Simulation summary

According to GGA-PBEsol, AlGa₂Y₆ (P6̄2m) has a softest optical mode frequency at q = 0 (negative if unstable) of 67.02 1/cm.

At the SevenNet-l3i5 (machine-learned potential) level, VBa₂O₄ (I4/mmm) shows a softest optical mode frequency at q = 0 (negative if unstable) of 83.51 1/cm.

According to r²SCAN, GaCuIrV (F4̄3m) has a softest optical mode frequency at q = 0 (negative if unstable) of 109.0 1/cm.

According to EAM (force field), Pt4AuCu (P4/mmm) has a softest optical mode frequency at q = 0 (negative if unstable) of 44.86 1/cm.

At the MACE-MPA-0 (machine-learned potential) level, Zr₃C₂N (P3̄m1) shows a softest optical mode frequency at q = 0 (negative if unstable) of 127.9 1/cm.

According to GGA-PBEsol, Bi₂Ba₂O₂Te₃ (C2/m) has a softest optical mode frequency at q = 0 (negative if unstable) of 48.14 1/cm.

According to PET-OMAD-S (machine-learned potential), Sn₂GeSi (Pm) has a softest optical mode frequency at q = 0 (negative if unstable) of 26.53 1/cm.

At the GGA-PBEsol level, Rh₅Zr₄Mg (P4/mmm) shows a softest optical mode frequency at q = 0 (negative if unstable) of 47.23 1/cm.

According to GGA-PBEsol, Zn₃NiZr (P2₁/m) has a softest optical mode frequency at q = 0 (negative if unstable) of 91.13 1/cm.

At the PET-OMat-S (machine-learned potential) level, Cu₃RuY₄ (P4/mmm) shows a softest optical mode frequency at q = 0 (negative if unstable) of 53.13 1/cm.

According to GGA-PBEsol, Pd₂ZrLaSb₂ (P3̄m1) has a softest optical mode frequency at q = 0 (negative if unstable) of 52.65 1/cm.

According to DFT-LDA, GaPdY₂ (Fm3̄m) has a softest optical mode frequency at q = 0 (negative if unstable) of 40.10 1/cm.

At the PET-OMat-S (machine-learned potential) level, TaIr4Al5 (P4/mmm) shows a softest optical mode frequency at q = 0 (negative if unstable) of 59.01 1/cm.

At the SevenNet-0 (machine-learned potential) level, Cu₂Co₅ (Immm) shows a softest optical mode frequency at q = 0 (negative if unstable) of 63.00 1/cm.

At the MACE-MPA-0+D3(BJ) (machine-learned potential) level, MgV2O2F8 (C2/m) shows a softest optical mode frequency at q = 0 (negative if unstable) of 60.78 1/cm.

According to MACE-MPA-0 (machine-learned potential), AlMn₂O₆ (P3̄1m) has a softest optical mode frequency at q = 0 (negative if unstable) of 213.6 1/cm.

At the MACE-MPA-0 (machine-learned potential) level, Pb₂NaRbAs₂ (P3m1) shows a softest optical mode frequency at q = 0 (negative if unstable) of 26.11 1/cm.

At the MACE-MPA-0 (machine-learned potential) level, Rh₂SrO₆ (P3̄1m) shows a softest optical mode frequency at q = 0 (negative if unstable) of 90.66 1/cm.

According to GGA-PBEsol, Bi₂La₃Te (Immm) has a softest optical mode frequency at q = 0 (negative if unstable) of 48.83 1/cm.

At the GGA-PBEsol level, Al₃InAsSb₃ (Cm) shows a softest optical mode frequency at q = 0 (negative if unstable) of 36.06 1/cm.

At the GGA-PBEsol level, ZnIr₂V (P4/mmm) shows a softest optical mode frequency at q = 0 (negative if unstable) of 88.30 1/cm.

According to PET-OMat-S (machine-learned potential), GaAgAu₂Sc₄ (R3̄m) has a softest optical mode frequency at q = 0 (negative if unstable) of 45.27 1/cm.

According to MACE-MPA-0 (machine-learned potential), HfNb2VC4 (I4/mmm) has a softest optical mode frequency at q = 0 (negative if unstable) of 155.7 1/cm.

According to PET-MAD-S 1.6 (machine-learned potential), Sn₂Au₃Sr (C2/m) has a softest optical mode frequency at q = 0 (negative if unstable) of 18.49 1/cm.

At the SevenNet-l3i5 (machine-learned potential) level, RhCoAl2 (Fm-3m) shows a softest optical mode frequency at q = 0 (negative if unstable) of 165.1 1/cm.

At the PET-OMat-S (machine-learned potential) level, InCuAgY (F4̄3m) shows a softest optical mode frequency at q = 0 (negative if unstable) of 90.38 1/cm.

At the EAM (force field) level, NiFe₈ (I4/mmm) shows a softest optical mode frequency at q = 0 (negative if unstable) of 88.78 1/cm.

According to MACE-MPA-0 (machine-learned potential), ScInN2 (Pmma) has a softest optical mode frequency at q = 0 (negative if unstable) of 94.07 1/cm.

At the GGA-PBEsol level, Au₅YLa₄ (P4/mmm) shows a softest optical mode frequency at q = 0 (negative if unstable) of 22.84 1/cm.

At the GGA-PBEsol level, InNb₂Ti₂ (C2/m) shows a softest optical mode frequency at q = 0 (negative if unstable) of 61.90 1/cm.

According to SevenNet-0 (machine-learned potential), Al₃Cu₄Ag (P3m1) has a softest optical mode frequency at q = 0 (negative if unstable) of 40.16 1/cm.

At the GGA-PBEsol level, CsK2CdF5 (Immm) shows a softest optical mode frequency at q = 0 (negative if unstable) of 36.78 1/cm.